Simulation summary

triclinic NiAuF6 (No. 2) by DFT (r2SCAN) → magnetization M 0.12 Bohr magnetons per atom
triclinic LiGeTe2 (No. 2) by DFT (r2SCAN) → mass per unit volume 4.73 g/cm³, energy relative to the most stable decomposition products -15 meV/atom, atomisation energy per atom 2.99 eV atom⁻¹; vs experimental value: LiGeTe2 (triclinic): density = 4.9 g/cm³ (X-ray density)
rhombohedral Hf2CBi (No. 166) by DFT (r2SCAN) → magnetization M 0.00 Bohr magnetons per atom
Lu5Ni2Pb (I4/mcm) by DFT (r2SCAN) → formation energy -0.42 eV atom⁻¹